Q: What does PBEsol on r2SCAN geometries give for substitutional hafnium on an zirconium site in a-Cu50Zr50 (mean across local environments, one per site) (remark: the same calculation in r2SCAN missed its lab check; a learned potential made the glass; only 1 site gave a value; sites were chosen for an easy hop of the host's atom)?
A: The excess activation energy of vacancy-mediated hopping over Zr's own (hop barrier difference less vacancy binding) is 0.20 eV.